Simulation summary

GaSbTi (space group Fdd2), (100) facet, 6.7 Å thick film | PBE | D(E) averaged from about 0.2 eV below to about 0.2 eV above E$_F$: 0.918 states/eV per atom
ordered CsSn$_{0.5}$Ge$_{0.5}$Cl$_3$ (space group P4/mmm) | PBEsol | mean atomic volume: 31.0 Å³ per atom
ordered W$_{0.5}$Mo$_{0.5}$N (space group P3m1) | PBEsol | second-order elastic constant C$_{44}$: 49.91 GPa
Zn5Se2Te3 (space group R3m), (11-20) surface, 4.2 Å film | PBEsol | electron affinity χ: 3.12 eV
GaSc (space group Pm-3m), (110) facet, 4.7 Å thick film | r2SCAN | D(E) averaged from about 0.2 eV below to about 0.2 eV above E$_F$: 0.969 states/eV per atom
ordered Ga$_{0.25}$Al$_{0.75}$Sb$_{0.25}$As$_{0.75}$ (space group Amm2) | r2SCAN | harmonic mean of the directional hole effective masses: 0.218 m_0 | ΔE$_{mix}$ vs. Amm2 GaAl$_3$As$_4$ and Amm2 GaAl$_3$Sb$_4$: 46.28 meV per atom
Al4AsN3 (space group Pm-3m) | r2SCAN | calculated energy gap: 1.13 eV
monoclinic GaTe, sheet, 1L nanosheet | PBE+D3 | valence band maximum below the vacuum level: 4.93 eV; vs measured: GaTe (C2/m): ionisation energy = 4.95 eV